Simulation summary

According to SevenNet-l3i5+D3(BJ) (machine-learned potential), C1 Cd1 Cl1 K1 O3 [#187] has a shear modulus (Hill average) of 17.38 GPa, a Young's modulus (Hill average) of 46.54 GPa, an elastic constant C11 of 89.11 GPa, an elastic constant C12 of 56.64 GPa, an elastic constant C13 of 21.23 GPa and an elastic constant C33 of 71.05 GPa.
According to PET-OMat-S+D3(BJ) (machine-learned potential), Ca1 I6 Sr2 [#12] has a shear modulus (Hill average) of 6.35 GPa, a Young's modulus (Hill average) of 16.33 GPa and a Poisson's ratio (Hill average) of 0.286.
According to HSEsol, C4 V3 W1 [#123] (remark: doubtful) has a shear modulus (Hill average) of 261.6 GPa, a Young's modulus (Hill average) of 636.7 GPa, an elastic constant C33 of 782.1 GPa, a Poisson's ratio (Hill average) of 0.217, a longitudinal speed of sound in a polycrystal of 9.028 km/s and a transverse speed of sound in a polycrystal of 5.427 km/s.
At the MACE-MPA-0 (machine-learned potential) level, Cl1 I2 Li3 [#44] shows a shear modulus (Hill average) of 7.38 GPa, a Young's modulus (Hill average) of 19.56 GPa, a Poisson's ratio (Hill average) of 0.326, a longitudinal speed of sound in a polycrystal of 3.109 km/s, a transverse speed of sound in a polycrystal of 1.579 km/s and an elastic Debye temperature of 171.5 K.
At the SevenNet-0 (machine-learned potential) level, Au3 Pd1 Sn6 [#156] shows a shear modulus (Hill average) of 8.60 GPa, a Young's modulus (Hill average) of 24.68 GPa, an elastic constant C11 of 70.84 GPa, an elastic constant C12 of 56.02 GPa, an elastic constant C13 of 61.24 GPa and an elastic constant C33 of 81.42 GPa.
According to PET-OMAD-S (machine-learned potential), Sr8AgN4 [R-3m] has a shear modulus (Hill average) of 12.33 GPa, a Young's modulus (Hill average) of 31.60 GPa, an elastic constant C11 of 65.51 GPa, an elastic constant C12 of 22.01 GPa, an elastic constant C13 of 9.55 GPa and an elastic constant C33 of 27.69 GPa.
According to PET-MAD-S 1.6 (machine-learned potential), Ta2NbW5 [Cmmm] has a shear modulus (Hill average) of 83.03 GPa, a Young's modulus (Hill average) of 217.7 GPa, a Poisson's ratio (Hill average) of 0.311, a longitudinal speed of sound in a polycrystal of 4.202 km/s, a transverse speed of sound in a polycrystal of 2.202 km/s and an elastic Debye temperature of 287.1 K.
According to PBEsol, LiCdAlTe3 [Cm] has a shear modulus (Hill average) of 12.43 GPa, a Young's modulus (Hill average) of 33.02 GPa, a Poisson's ratio (Hill average) of 0.328, a longitudinal speed of sound in a polycrystal of 3.203 km/s and a transverse speed of sound in a polycrystal of 1.620 km/s.